a-InGaZnO4 (low density, 4.75 g/cc), hydroxyl's O at interstitial H (charge +1) / r²SCAN with half a core hole (remark: such values missed their lab check; a learned potential made the glass; some sites include a lasting rearrangement of the glass) / shift of the onset of the O K-edge absorption (relative to the same atom without the defect, mean over the 3 sites where it's bonded to 2 In): 2.16 eV / average defect-induced shift in the oxygen K-edge absorption onset over the 3 sites with 2 In and 1 Zn bonded neighbours, each referenced to the same atom without the defect: 2.37 eV / average defect-induced shift in the oxygen K-edge absorption onset over the 6 sites with 1 In and 2 Zn bonded neighbours, each referenced to the same atom without the defect: 2.26 eV / site-averaged oxygen K-edge X-ray absorption centroid shift (16 sites, each referenced to the same atom without the defect): 1.32 eV / O K-edge XAS center-of-mass shift relative to the same atom with no defect (bottom of the range over 16 sites): 1.00 eV / O K-edge absorption centroid shift relative to the same atom without the defect, maximum over 16 sites: 2.06 eV